Simulation summary

Crystal & Case & Theory & Remark & Pseudocubic short-axis length [Å] & Intermediate pseudocubic lattice parameter [Å] & Longest edge of the pseudocubic cell [Å] \\
\hline
vacancy-compensated Gd-doped Hf$_{0.5}$Zr$_{0.5}$O$_{2}$ in the antipolar Pbca structure, 6.25% Gd on cation sites, 1.56% V_O on O sites & on a (111) polar-phase template at 0% epitaxial strain, in its own energetically favored orientation, one Hf$_{15}$Zr$_{15}$Gd$_{2}$O$_{63}$ quasirandom configuration & DFT-PBEsol & not checked against measurements & 5.032 & 5.090 & 5.250 \\
O-deficient, Mg-doped monoclinic Hf$_{0.5}$Zr$_{0.5}$O$_{2}$ (P21/c), 3.12% of cation sites holding Mg and 1.56% of O sites empty for charge neutrality & on a (111) polar-phase template at +3% epitaxial strain, in its own energetically favored orientation, one Zr$_{16}$Hf$_{15}$MgO$_{63}$ quasirandom configuration & DFT (LDA) & not checked against measurements & 4.934 & 5.083 & 5.299 \\
O-deficient, Ba-doped monoclinic ZrO$_{2}$ (P21/c), 6.25% of cation sites holding Ba and 3.12% of O sites empty for charge neutrality & on a (111) polar-phase template at -2% epitaxial strain, in its own energetically favored orientation, one Zr$_{30}$Ba$_{2}$O$_{62}$ quasirandom configuration & DFT-PBEsol & not checked against measurements & 5.134 & 5.144 & 5.351 \\
oxygen-deficient Hf$_{0.5}$Zr$_{0.5}$O$_{2}$ in the antipolar Pbca phase, with 3.12% of oxygen sites empty and no charge compensation & relaxed lattice parameters and positions (zero stress), one Hf$_{16}$Zr$_{16}$O$_{62}$ SQS, no configurational averaging & DFT-PBEsol & not checked against measurements & 5.008 & 5.039 & 5.232 \\
titanium-doped tetragonal-phase Hf$_{0.5}$Zr$_{0.5}$O$_{2}$ (P42/nmc), doping level 6.25% of cation sites & on a (111) polar-phase template at +2% epitaxial strain, in its own energetically favored orientation, one Hf$_{15}$Zr$_{15}$Ti$_{2}$O$_{64}$ quasirandom configuration & DFT (LDA) & not checked against measurements; the tetragonal cell is distorted, and is tetragonal only on average & 5.019 & 5.045 & 5.159 \\
ZrO$_{2}$ in the monoclinic P21/c phase & lattice-matched to the polar phase's (001) plane under -1% biaxial strain, in its own preferred orientation by energy & DFT-PBEsol & not checked against measurements & 5.000 & 5.204 & 5.326 \\
monoclinic ZrO$_{2}$, space group P21/c, with Ce substituted on 6.25% of the cation sublattice & on a (001) polar-phase template at +3% epitaxial strain, in its own energetically favored orientation, one Zr$_{30}$Ce$_{2}$O$_{64}$ quasirandom configuration & r²SCAN+rVV10 & not checked against measurements & 5.138 & 5.240 & 5.447 \\
antipolar orthorhombic Hf$_{0.5}$Zr$_{0.5}$O$_{2}$ (Pbca) with 12.5 cat.% Al, 6.25 cat.% Ce and charge-compensating oxygen vacancies (3.12% of O sites) & relaxed lattice parameters and positions (zero stress), one Hf$_{13}$Zr$_{13}$Al$_{4}$Ce$_{2}$O$_{62}$ SQS, no configurational averaging & DFT-PBEsol & not checked against measurements & 5.011 & 5.050 & 5.197 \\